crystal; symmetry; case; functional; remark; result
HfSSe3Sn; -; neutral S-on-Sn antisite defect (S_{Sn}) in a sheet, 24-atom supercell, referenced to the pure elements; MS1; doubtful: it includes the strain energy of another functional's geometry; formation energy 2.28 eV
Ga3As2Sb; P31m; (10-10) surface, 12.3 Å film; PBEsol; -; surface energy 0.51 J/m²
GeTi2; -; (10-10)-oriented slab, roughly 12 Å in thickness, outermost Ti sites occupied by Ni; HISS+SOC; -; calculated band gap 0.00 eV
Cl6MnNi; P-31m, No. 162; -; mTASK; -; largest spin moment on one atom 3.458 μB
FeIr7; Fm-3m; neutral Ir vacancy (site 1 of 3), 32-atom cell; HSE06; -; "density of states within about 0.4 eV of the Fermi level 0.599 states/eV per atom; spin polarisation near the Fermi level 1.53 %; largest spin moment on one atom 3.720 μB"
(1 0 0) Cu2HfS2Se surface; C2/m, No. 12; film thickness 9.2 Å; HSE06; -; "mean distance to the nearest neighbour 2.319 Å; distance between the film's outermost nuclei 7.234 Å; shortest distance between two atoms 2.227 Å"
CaGePt2Si; P4/nmm, No. 129; -; r2SCAN+SOC; -; volume 18.0 Å³ per atom
(1 0 0) CSi2Sn surface; Fmm2, No. 42; film thickness 16.5 Å; LDA; doubtful: it includes the strain energy of another functional's geometry; surface energy 1.09 J/m²
ScGaAlN3; Cmc21; neutral Sc vacancy, 24-atom cell, from the pure elements; r2SCAN; -; formation energy 9.29 eV
ordered Ge0.75Si0.25; I-42d, No. 122; neutral interstitial Si (Si_{i}), 64-atom supercell; HSE06; -; calculated widest gap near the Fermi level 0.796 eV
BrHHfSe; -; neutral vacant Hf site (Va_{Hf}) in a sheet, 36-atom supercell, referenced to the pure elements; PBEsol; -; formation energy 7.16 eV
AgCaPdZn; R3m, No. 160; substitutional Pt impurity at the Pd site (Pt_{Pd}), 1 of 8 replaced; PBEsol; -; density of states within about 0.4 eV of the Fermi level 0.395 states/eV per atom
CaMgO8Ti4; Amm2, No. 38; -; PBEsol; -; "shear modulus (Hill average) 90.58 GPa; Young's modulus (Hill average) 236.0 GPa; highest zone-centre vibration of the computed cell 603.0 cm⁻¹; energy of mixing from CaTi2O4 and MgTi2O4 in the Cmcm structure 10.13 meV/atom; Poisson's ratio (Hill average) 0.303; longitudinal speed of sound in a polycrystal 8.420 km/s"
Al3MoTi2; Cmmm, No. 65; -; PBEsol; -; lowest optical phonon at the zone centre (negative if imaginary) 186.2 cm⁻¹
Al4Cu2Rh; Cmmm, No. 65; neutral Cu-on-Rh antisite defect (Cu_{Rh}), 42-atom supercell, referenced to the pure elements; r2SCAN; -; formation energy 2.15 eV
(1 1 0) ordered Mg0.5Hg0.5Te surface; I-42d, No. 122; film thickness 13.7 Å; N12; -; ionization energy 5.08 eV
(10-10) BaSbTl surface; P6_3mc, No. 186; film thickness 12.6 Å; vdW-DF3-opt2; -; ionization energy 3.48 eV
(0 1 0) Nb3Ru surface; Cmcm, No. 63; film thickness 9.0 Å; SevenNet-0 (machine-learned potential); -; surface energy 2.02 J/m²
(1 0 1) MoW6 surface; I4/mmm, No. 139; film thickness 9.4 Å; r2SCAN+SOC; -; work function 4.04 eV
D022 vanadium trialuminide; -; substitutional Hf impurity at the vanadium site (Hf_{V}), 1 of 9 replaced; PBEsol; -; density of states within about 0.4 eV of the Fermi level 0.316 states/eV per atom
Al8AsB2P2Sb7; Pm, No. 6; -; r2SCAN; -; formation energy -0.14 eV per atom
Bi3InSb2Te9; -; two-dimensional crystal; LDA; doubtful; ionization energy 5.18 eV
HfPtPd2; -; (100) film, about 10 Å thick ({110} on the underlying tetragonal axes), with Cu for the outermost Pd; PBEsol; -; "mean distance to the nearest neighbour 2.684 Å; height between the outermost atoms 7.656 Å; distance from a replaced site to the nearest atom of the rest of the film 2.666 Å"
(1 0 0) Co4CuNi8 surface; C2/m, No. 12; film thickness 7.7 Å; r2SCAN; -; "mean distance to the nearest neighbour 2.379 Å; distance between the film's outermost nuclei 7.163 Å; shortest distance between two atoms 2.329 Å"
PtNi3; R-3m; (11-20) surface, 5.2 Å film; MEAM (force field); -; surface energy 1.96 J/m²
θ-MnN; I4/mmm; In substituting for Mn, 1 in 16; PBEsol+DMFT; -; "largest lasting moment of a d shell in the paramagnet 3.859 μB; largest instantaneous moment of a d shell 4.014 μB"
ZrTi4Se10; P-3m1; neutral Ti vacancy (site 2 of 2), 45-atom cell; r2SCAN; -; density of states within about 0.4 eV of the Fermi level 0.356 states/eV per atom
(1 0 0) BiSbTi2Zr2 surface; I4mm, No. 107; film thickness 6.0 Å; HLE17; -; density of states within about 0.2 eV of the Fermi level 1.397 states/eV per atom
CoCr4Fe3Mn3Si5; R3m, No. 160; -; MACE-MPA-0 (machine-learned potential); -; "shear modulus (Hill average) 93.73 GPa; Young's modulus (Hill average) 238.2 GPa; elastic constant C11 314.4 GPa; elastic constant C12 109.8 GPa; elastic constant C13 96.89 GPa; elastic constant C33 324.1 GPa"
La5RuSn2; Pbam; (010) surface, 6.2 Å film; PBEsol; -; work function 2.90 eV
Al2AsBP2; I-4m2, No. 119; substitutional Ge impurity at the B site (Ge_{B}), 1 of 5 replaced; PBEsol; -; "lattice constant a 3.716 Å; lattice constant c 16.14 Å; mean distance from the doped site to its 4 nearest neighbours 2.495 Å; change in volume per atom 3.347 %"
ordered ZnSn0.5Si0.25Ge0.25N2; Pm, No. 6; -; HSE06; -; "onset of strong absorption (10 per μm) 3.823 eV; reflectance at 589 nm 17.03 %; refractive index at 589 nm 2.405; extinction coefficient at 589 nm 0.001; refractive index at 193 nm 2.855; extinction coefficient at 193 nm 0.808"